revPBE+D3(BJ) gives O substituting for F (4-fold site) in MgCdF4 [Cmmm] (under +1.5% of biaxial strain in the (010) plane ({110} on the underlying tetragonal axes), 25% O) a total spin moment per cell of 1 μ_B and a maximum spin magnetic moment on a single atom of 0.899 μ_B. RPBE predicts that neutral V$_{Be}$ (4-fold site) in BaBe$_{3}$O$_{4}$ [No. 190] (64-atom cell) has a total spin moment per cell of 2 μ_B and a maximum spin magnetic moment on a single atom of 0.359 μ_B. optB88-vdW predicts that a neutral W vacancy in 2H-WSe2 [P63/mmc] (under +2.4% of biaxial strain in the (0001) plane, 24-atom cell) (remark: doubtful: the moment doesn't fit the electron count, so bands are partly filled on this k-mesh) has a total spin moment per cell of 1.482 μ_B and a maximum spin magnetic moment on a single atom of 0.266 μ_B. WC predicts that neutral V$_{P}$ in B$_{2}$NP [No. 160] (28-atom cell) has a total spin moment per cell of 1 μ_B and a maximum spin magnetic moment on a single atom of 0.643 μ_B. r2SCAN predicts that neutral Ge$_{i}$ in germanium (Ge) (32-atom cell) (remark: doubtful: the moment doesn't fit the electron count, so bands are partly filled on this k-mesh) has a total spin moment per cell of 1.085 μ_B and a maximum spin magnetic moment on a single atom of 0.110 μ_B. mBJ gives As substituting for O (site 1 of 3) in Ta2O5 [Pbam] (1 in 20) a total spin moment per cell of 1 μ_B and a maximum spin magnetic moment on a single atom of 0.487 μ_B. PBE+D3(BJ) predicts that Ga$_{Si}$ (site 1 of 2) in alpha-trisilicon tetranitride (1 in 12) (remark: doubtful) has a total spin moment per cell of 0.489 μ_B and a maximum spin magnetic moment on a single atom of 0.054 μ_B. PBE gives In$_{Pb}$ in PbSnSe$_{2}$ [No. 166] (1 in 7) (remark: doubtful) a total spin moment per cell of 0.197 μ_B and a maximum spin magnetic moment on a single atom of 0.034 μ_B. PBEsol predicts that Mn substituting for Fe in Co2FeSi [Fm-3m] (1 in 8) has a total spin moment per cell of 42.68 μ_B and a maximum spin magnetic moment on a single atom of 3.054 μ_B. LDA gives neutral V$_{Ti}$ (6-fold site) in NBT (NaBiTi$_{2}$O$_{6}$) [No. 146] (30-atom cell) a total spin moment per cell of 2 μ_B and a maximum spin magnetic moment on a single atom of 0.845 μ_B. MS2 gives Sr$_{Rb}$ in RbO$_{3}$Cl [No. 160] (25% Sr) a total spin moment per cell of 1 μ_B and a maximum spin magnetic moment on a single atom of 0.079 μ_B. PBEsol predicts that V substituting for Ti in ZrTiO4 [Pmma] (1 in 8) (remark: doubtful: the moment doesn't fit the electron count, so bands are partly filled on this k-mesh) has a total spin moment per cell of 0.778 μ_B and a maximum spin magnetic moment on a single atom of 0.589 μ_B. PBE predicts that Ge$_{Al}$ in Cu$_{2}$GaAlS$_{4}$ [No. 82] (1 in 4) (remark: doubtful) has a total spin moment per cell of 0.089 μ_B and a maximum spin magnetic moment on a single atom of 0.013 μ_B. optB88-vdW gives a neutral Se vacancy in VSeO4 [P21/c] (48-atom cell) a total spin moment per cell of 4 μ_B and a maximum spin magnetic moment on a single atom of 0.907 μ_B. LDA predicts that neutral V$_{Hg}$ (site 3 of 3) in HgZnS$_{2}$ [No. 156] (36-atom cell) has a total spin moment per cell of 0.000 μ_B and a maximum spin magnetic moment on a single atom of 0.000 μ_B. optB88-vdW predicts that Zn substituting for Ga in In3GaSe4 [P3m1] (1 in 4) (remark: doubtful: a missing or small moment may come from starting with too little spin, or none) has a total spin moment per cell of 0.000 μ_B and a maximum spin magnetic moment on a single atom of 0.000 μ_B. rev-vdW-DF2 gives a neutral Mo-on-Se antisite (site 3 of 6) in WMoSSe3 [P3m1] (36-atom cell) (remark: doubtful: the moment doesn't fit the electron count, so bands are partly filled on this k-mesh) a total spin moment per cell of 1.841 μ_B and a maximum spin magnetic moment on a single atom of 1.366 μ_B. PBE+D2 gives N$_{O}$ (next to 1 Al) in AlYO$_{3}$ [No. 156] (16.7% N) a total spin moment per cell of 1 μ_B and a maximum spin magnetic moment on a single atom of 0.419 μ_B. PBE predicts that neutral V$_{Ta}$ (next to 6 P) in Ta$_{2}$Nb$_{2}$AsP$_{3}$ [No. 8] (24-atom cell) (remark: doubtful) has a total spin moment per cell of 0.177 μ_B and a maximum spin magnetic moment on a single atom of 0.025 μ_B. PBE gives As substituting for S in CaS [F-43m] (1 in 16) a total spin moment per cell of 0.995 μ_B and a maximum spin magnetic moment on a single atom of 0.325 μ_B. PBE+D3 predicts that I$_{Se}$ (site 2 of 3) in In$_{3}$GaSe$_{3}$S [No. 156] (1 in 12) (remark: doubtful) has a total spin moment per cell of 0.000 μ_B and a maximum spin magnetic moment on a single atom of 0.000 μ_B. PBEsol gives Bi substituting for Se in wurtzite CdSe [P63mc] (1 in 18) (remark: doubtful: the moment doesn't fit the electron count, so bands are partly filled on this k-mesh) a total spin moment per cell of 0.752 μ_B and a maximum spin magnetic moment on a single atom of 0.185 μ_B. r2SCAN gives Ag$_{Zn}$ in MgZnO$_{2}$ [No. 26] (1 in 8) a total spin moment per cell of 1 μ_B and a maximum spin magnetic moment on a single atom of 0.327 μ_B. PBE+D3(BJ) gives a neutral Mo vacancy (next to 6 S) in Mo2S3Se [P3m1] (24-atom cell) (remark: doubtful: the moment doesn't fit the electron count, so bands are partly filled on this k-mesh) a total spin moment per cell of 1.811 μ_B and a maximum spin magnetic moment on a single atom of 0.249 μ_B.